Formula	System	Functional	Remark	Segregation energy from the film's middle (negative if favorable) [eV per Ba]
freestanding (-111)-oriented monoclinic HfO₂ (P21/c) thin film with a thickness of 6 cation layers	no surface passivation, Ba incorporated on Hf sites of the uppermost cation layer, 1 per 44 Å² cell along with 1 oxygen vacancy	LDA on r2SCAN+rVV10 geometries	the same calculation in r2SCAN+rVV10 missed its lab check	-3.135